Within optB86b-vdW, LaZn$_{5}$ [F$\bar{4}$3m, no. 216] is found to have an electronic density of states near the Fermi level (within about 0.2 eV) of 0.438 states/eV per atom. Within HISS, A15 V$_{3}$Ge (shear strain of +5.4% between the [110] and [001] directions) is found to have an electronic density of states near the Fermi level (within about 0.2 eV) of 0.656 states/eV per atom, a total energy per atom referenced to zero strain of 3.490 meV atom⁻¹ and a shear stress τ of 1.248 GPa. Within HSE06 hybrid DFT, TiMo$_{4}$Ge$_{3}$ [I4/mmm, no. 139] is found to have an electronic density of states near the Fermi level (within about 0.2 eV) of 0.508 states/eV per atom, a G$_{H}$ of 76.11 GPa, an E$_{VRH}$ of 201.8 GPa, an elastic modulus C$_{11}$ of 342.7 GPa, an elastic modulus C$_{12}$ of 70.33 GPa and an elastic modulus C$_{13}$ of 151.2 GPa. Within HISS, AgZnBi [C2/m] (+2.4% biaxial strain in the (010) plane, other dimensions held) is found to have an electronic density of states near the Fermi level (within about 0.2 eV) of 0.184 states/eV per atom, a total energy per atom referenced to zero strain of 4.610 meV atom⁻¹ and a mean in-plane stress σ$_{∥}$ (positive = tensile) of 1.193 GPa. Within SCAN, Nb$_{2}$WAl [P4/mmm, no. 123] is found to have an electronic density of states near the Fermi level (within about 0.2 eV) of 0.682 states/eV per atom and a Fermi-surface average of v$_{F}$ of 3.376 10⁵ m/s. Within GGA-PBEsol, VCrB$_{2}$ [Amm2, no. 38] is found to have an electronic density of states near the Fermi level (within about 0.2 eV) of 0.551 states/eV per atom and a Fermi-surface average of v$_{F}$ of 3.484 10⁵ m/s. Within AM05, La$_{2}$Ni$_{3}$ZnSb$_{4}$ [P$\bar{4}$m2, no. 115] (under uniaxial strain of -1% in the [110] direction) (remark: doubtful: the average over energy may be far from the value at the Fermi level itself, and can even change the other way) is found to have an electronic density of states near the Fermi level (within about 0.2 eV) of 0.396 states/eV per atom. Fe$_{2}$Co$_{2}$Al$_{3}$Si [P4/mmm, no. 123] (under uniaxial strain of +2% in the [001] direction, other dimensions fixed) was studied in r2SCAN meta-GGA, where its electronic density of states near the Fermi level (within about 0.2 eV) equals 0.612 states/eV per atom, its spin polarization near E$_{F}$ equals -40.41 % and its largest atomic spin magnetic moment equals 0.532 μ_B. Within DFT-LDA, Sr$_{2}$HfPt$_{4}$Ga$_{3}$ [P$\bar{4}$m2, no. 115] is found to have an electronic density of states near the Fermi level (within about 0.2 eV) of 0.523 states/eV per atom. In$_{3}$Ag$_{2}$Co$_{2}$Sb$_{3}$ [P3m1, no. 156] (under uniaxial strain of -3.6% in the [1$\bar{1}$00] direction, other dimensions fixed) was studied in r2SCAN meta-GGA, where its electronic density of states near the Fermi level (within about 0.2 eV) equals 0.477 states/eV per atom, its total energy per atom referenced to zero strain equals 10.10 meV atom⁻¹ and its uniaxial stress (+ tensile, − compressive) equals -4.461 GPa. Within OFR2, Cs$_{2}$ZnCl$_{3}$F$_{2}$ [Amm2, no. 38] (under uniaxial strain of -0.5% in the [010] direction) is found to have an electronic density of states near the Fermi level (within about 0.2 eV) of 1.048 states/eV per atom. PbSi3C2Ge2 [Cm] (at 1.5 GPa) was studied in SCAN, where its electronic density of states near the Fermi level (within about 0.2 eV) equals 0.240 states/eV per atom. BaAl$_{2}$NbO$_{6}$ [I$\bar{4}$2m, no. 121] (at a pressure of 6 GPa) was studied in revTPSS, where its electronic density of states near the Fermi level (within about 0.2 eV) equals 0.483 states/eV per atom. Within HSE06 hybrid DFT, NiAgSn$_{2}$ [P2$_{1}$/m, no. 11] (under uniaxial strain of -4.5% in the [010] direction) is found to have an electronic density of states near the Fermi level (within about 0.2 eV) of 0.270 states/eV per atom, a total energy per atom referenced to zero strain of -0.307 meV atom⁻¹ and a uniaxial stress (+ tensile, − compressive) of 0.359 GPa. Within r2SCAN meta-GGA, TiIrCo4 [F-43m] (+2.4% uniaxial strain along [001], other dimensions held) (remark: doubtful) is found to have an electronic density of states near the Fermi level (within about 0.2 eV) of 0.747 states/eV per atom, a spin polarization near E$_{F}$ of -28.91 % and a largest atomic spin magnetic moment of 1.941 μ_B. Within r2SCAN+D3(BJ), vanadium rhenium sulfide (V2ReS6) [Cm] (ε_[010] = +1.5%, uniaxial) is found to have an electronic density of states near the Fermi level (within about 0.2 eV) of 0.407 states/eV per atom, a total energy per atom referenced to zero strain of 2.306 meV atom⁻¹ and a uniaxial stress (+ tensile, − compressive) of 2.923 GPa. tin carbide [P3m1, no. 156] was studied in GGA-PBEsol, where its electronic density of states near the Fermi level (within about 0.2 eV) equals 0.210 states/eV per atom. Mn$_{5}$Ir$_{4}$ [I4/mmm, no. 139] (at a pressure of 3 GPa) was studied in r2SCAN meta-GGA (remark: not the ground state), where its electronic density of states near the Fermi level (within about 0.2 eV) equals 0.747 states/eV per atom, its spin polarization near E$_{F}$ equals 41.98 % and its largest atomic spin magnetic moment equals 2.943 μ_B. Within HSE12, SrAsF [Cmcm, no. 63] (fixed BaAsF cell) (remark: doubtful: the k-mesh, or the interpolation on it, may be too coarse) is found to have an electronic density of states near the Fermi level (within about 0.2 eV) of 0.159 states/eV per atom. MnCoZn$_{4}$ [Immm, no. 71] (fixed MnRuZn$_{4}$ cell) was studied in HSE06 hybrid DFT, where its electronic density of states near the Fermi level (within about 0.2 eV) equals 0.211 states/eV per atom, its spin polarization near E$_{F}$ equals -18.30 % and its largest atomic spin magnetic moment equals 4.224 μ_B. Within vdW-DF-C09, RhSn$_{2}$ [Fm$\bar{3}$m, no. 225] is found to have an electronic density of states near the Fermi level (within about 0.2 eV) of 0.414 states/eV per atom, a Fermi-surface average of v$_{F}$ of 7.980 10⁵ m/s, a G$_{H}$ of 31.55 GPa, an E$_{VRH}$ of 86.28 GPa, an elastic modulus C$_{11}$ of 157.6 GPa and an elastic modulus C$_{12}$ of 83.90 GPa. Ni2PdAl [P4/mmm] was studied in PBEsol+SOC, where its electronic density of states near the Fermi level (within about 0.2 eV) equals 0.906 states/eV per atom, its largest atomic spin magnetic moment equals 0.289 μ_B and its highest atom-resolved orbital moment m$_{L}$ in absolute value equals 0.019 μ_B. fcc elemental silver ((110) plane strained biaxially by +1.5%) was studied in MS-B86bl, where its electronic density of states near the Fermi level (within about 0.2 eV) equals 0.267 states/eV per atom, its Fermi-surface average of v$_{F}$ equals 14.22 10⁵ m/s, its total energy per atom referenced to zero strain equals 3.460 meV atom⁻¹ and its mean in-plane stress σ$_{∥}$ (positive = tensile) equals 2.297 GPa. MnCoFe$_{2}$ [P4/mmm, no. 123] (under uniaxial strain of +1.5% in the [001] direction) was studied in GGA-PBEsol, where its electronic density of states near the Fermi level (within about 0.2 eV) equals 1.138 states/eV per atom, its Fermi-surface average of v$_{F}$ equals 2.127 10⁵ m/s, its spin polarization near E$_{F}$ equals 4.67 %, its largest atomic spin magnetic moment equals 2.267 μ_B, its E$_{MAE}$ (easy axis > 0) equals 0.030 meV atom⁻¹ and its K$_{MCA}$ (> 0 for an easy axis) equals 0.444 MJ/m³.